When an O atom (neighbours Ga at 1.81 Å (which has 4 O), In at 2.04 Å (4 O), Zn at 2.40 Å (5 O); 3.43 Å from the defect) at an O vacancy (charge 0; the missing O was bonded to 1 In and 2 Zn; nearest metals In at 2.0 Å, Zn at 2.2 Å, Zn at 2.6 Å, Ga at 3.1 Å and Ga at 3.3 Å) in amorphous InGaZnO<sub>4</sub> with a low mass density of 4.75 g cm⁻³ (1 eV broadening, energy scale calibrated to ZnO's measured peak) is calculated with r²SCAN with a full core hole (remark: not checked against measurements; a learned potential made the glass; includes a lasting rearrangement of the glass), the absolute height of the 1st of 2 peaks in the oxygen K-edge absorption spectrum is 0.68 Mb and the σ<sub>peak</sub> (O K-edge, 2nd of 2 peaks) is 1.00 Mb.